Computed values

Compound  System  Method  Remark  Result
O-terminated TiN(111) (1 ML of O on the sites of the next N layer, with H on one third of the O atoms)  surface Ti atom (bonded to 3 O, and to 2 F and N of the adsorbate; 0.9 Å above the adsorbate-free surface's top heavy atom) beside reacted NF3 (split into F2N (on Ti) and F (on Ti)), areal coverage of 1.08 per square nanometer  PBEsol ΔSCF on r2SCAN+rVV10 geometries  its lab check passed, but had no case like this; an idealized termination; its calibration, in a metal, may not carry over; other products may be lower  Ti 2p3/2 BE (vs. E$_{F}$, one-point calibration to experiment) 456.01 eV
a-HfO$_{2}$ and a-SiO$_{2}$ between two TiN(001) electrodes (+1.7 O/nm²)  Ti atom (bonded to 6 N at 1.89 to 2.28 Å; bonded to the added N; in the electrode's outer plane against the amorphous HfO2) at N on O's site (2.0 Å into the amorphous HfO2 from the electrode's outer plane) in a stack  r2SCAN ΔSCF  atoms' shifts narrowly missed their lab check; one small model of the interface  Ti 2p3/2 BE (vs. E$_{F}$, calibrated to one measured line) 455.73 eV; ΔE$_{B}$(Ti 2p) relative to the electrode-interior average without the defect 0.60 eV
bare C54-TiSi2(001)  surface Ti atom (bonded to 8 Si, and to F of the adsorbate; level with the adsorbate-free surface's top heavy atom) beside intact adsorbed HF, coverage 0.64 per nm²  RPBE ΔSCF on r2SCAN+rVV10 geometries  its lab check passed, but had no case like this; the thin slab distorts; the surface is metastable, as it has a lower form; its calibration, in a metal, may not carry over  Ti 2p3/2 BE (vs. E$_{F}$, one-point calibration to experiment) 453.99 eV
orthorhombic Hf$_{0.5}$Zr$_{0.5}$O$_{2}$ capacitor with TiN(111) electrodes and an excess of 5.6 oxygen atoms per nm²  Ti atom (bonded to 3 N at 2.06 to 2.08 Å and 3 O at 2.12 to 2.33 Å; in the electrode's outer plane that the polarization points away from) in a stack  r2SCAN ΔSCF  atoms' shifts narrowly missed their lab check; one small model of the interface; the oxide has a head-to-head domain wall  Ti 2p3/2 BE (vs. E$_{F}$, calibrated to one measured line) 455.11 eV; relative Ti 2p binding energy (mean line inside the electrode set to zero) -0.04 eV
stack of HfO$_{2}$ (monoclinic, (010) orientation) between TiN(001) electrodes with its oxygen content raised by 7.5 atoms/nm²  Ti atom (bonded to 4 N at 1.90 to 2.22 Å and 2 O at 2.02 to 2.31 Å; 2.6 Å from the defect's centre; in the electrode's outer plane) at an N vacancy (in the electrode's outer plane) in a stack  r2SCAN ΔSCF  atoms' shifts narrowly missed their lab check; one small model of the interface; includes a wider rearrangement of the stack; atoms move off their sites  Ti 2p3/2 BE (vs. E$_{F}$, calibrated to one measured line) 456.01 eV; ΔE$_{B}$(Ti 2p) relative to the electrode-interior average without the defect 0.86 eV